r2SCAN run on zinc-blende Ge0.5Si0.5, Fe interstitial (Fe_i), ordered model, q = +1, spin moment 3 μB (remark: rough, as its electronic state depends on the k-points) finished: d(Fe–Si) for the 3 closest Si atoms = 2.44 Å, harmonic iron–silicon stretch constant for the 3 closest silicon atoms = 3.0 eV/Å², 4th shortest Fe–Si interatomic distance = 2.47 Å, k_stretch(Fe–Si) for the 4th nearest Si = 3.3 eV/Å², d(Fe–Ge) for the 3 closest Ge atoms = 2.76 Å, harmonic iron–germanium stretch constant for the 3 closest germanium atoms = 1.1 eV/Å²